DFT results

| crystal | case | method | remark | B 1s binding energy (referenced to the vacuum level of the adsorbate-free surface, calibrated to one measured line) [eV] |
|---|---|---|---|---|
| Si(100)-(2×1) with one OH and one H coadsorbed on each dimer in a non-alternating arrangement along the row | B atom (bonded to 3 Cl, and to O of the surface) of intact adsorbed BCl3, adsorbed at an areal density of 0.85/nm² | HSE06 ΔSCF on r2SCAN+rVV10 geometries | its lab check passed, but had no case like this; at best metastable, as a reacted form is lower | 197.55 |
| a-Al2O3 with F coverage of 7.2 nm⁻² | B atom (bonded to 3 F, and to O of the surface) of intact adsorbed BF3, adsorbed at an areal density of 0.90/nm² | r2SCAN ΔSCF on r2SCAN+rVV10 geometries | its lab check passed, but had no case like this; one small patch, and a learned potential made the glass; the surface is metastable, as it has a lower form; a bond of the surface opens | 201.21 |